Calculated properties

a free-standing (111) film of 3 cation layers cut from non-polar orthorhombic (Pbcn) ZrO2 (indexed on a 5.0 × 5.6 × 5.2 Å cell, bare) was studied in r2SCAN+rVV10 (remark: not checked against measurements; the Pbcn crystal isn't quite a minimum; it may have no barrier to the lower form; only metastable; the k-mesh can miss a band edge), where its electron affinity (from the bulk band edge, face with the higher vacuum level) equals 2.59 eV and its electron affinity (from the bulk band edge, face with the lower vacuum level) equals 2.14 eV.